Calculated properties

[r²SCAN] Y2PTe (#160), S substituting for P, 14.3% S doping: density of states within about 0.4 eV of the Fermi level = 0.418 states/eV per atom
[vdW-DF2] SrLaY2Co (P2/m), Zr substituting for La, 1 in 6: density of states within about 0.4 eV of the Fermi level = 1.243 states/eV per atom
[rVV10] UFe8Al4 (I4/mmm), Co substituting for Fe (site 2 of 2), 12.5% Co (remark: doubtful): density of states within about 0.4 eV of the Fermi level = 1.044 states/eV per atom, spin polarisation near the Fermi level = -14.29 %, largest spin moment on one atom = 1.741 μB
[HSE06] Ni2AgCuIn8 (#89), Co substituting for Ni (site 2 of 2), 1 out of 4: density of states within about 0.4 eV of the Fermi level = 0.368 states/eV per atom
[SG4] Y2CoZn (#225), Ni substituting for Co, 1 out of 8: density of states within about 0.4 eV of the Fermi level = 0.725 states/eV per atom
[r²SCAN] HfZr2N (#36), neutral N-site vacancy, supercell of 32 atoms: density of states within about 0.4 eV of the Fermi level = 0.640 states/eV per atom
[r²SCAN] ordered CaMg0.5Zn0.5Bi2 (#5) (remark: doubtful): density of states within about 0.4 eV of the Fermi level = 0.127 states/eV per atom
[r2SCAN-L] Hf2V3Fe (#166): density of states within about 0.4 eV of the Fermi level = 1.109 states/eV per atom
[MS0] Hf3Co2Ga4 (P3): density of states within about 0.4 eV of the Fermi level = 0.480 states/eV per atom
[r2SCAN+rVV10] Ir4CoAl5 (#123), Cu substituting for Co, 1 out of 4: density of states within about 0.4 eV of the Fermi level = 0.189 states/eV per atom, spin polarisation near the Fermi level = 13.37 %, net spin moment of the cell = 3.228 μB, largest spin moment on one atom = 1.127 μB
[HSE06] Y6In2CO (Fm-3m), B substituting for O, 1 in 4: density of states within about 0.4 eV of the Fermi level = 0.316 states/eV per atom
[r2SCAN+SOC] SrMgIrGe2 (#119), neutral Ir-site vacancy, supercell of 25 atoms: density of states within about 0.4 eV of the Fermi level = 0.483 states/eV per atom
[HSE06] ordered W0.5Mo4.5Ge3 (#5), Nb substituting for Mo (6-fold site), 1 out of 18: density of states within about 0.4 eV of the Fermi level = 0.463 states/eV per atom
[HISS] Cu6Zn6In (#12), neutral Zn-site vacancy (site 1 of 3), supercell of 26 atoms: density of states within about 0.4 eV of the Fermi level = 0.210 states/eV per atom
[LAK] Zr5Al2Sb (#69), Bi substituting for Sb, 1 out of 4: density of states within about 0.4 eV of the Fermi level = 1.004 states/eV per atom
[r2SCAN+D3(BJ)] Ta8BiS15 (#160): density of states within about 0.4 eV of the Fermi level = 0.464 states/eV per atom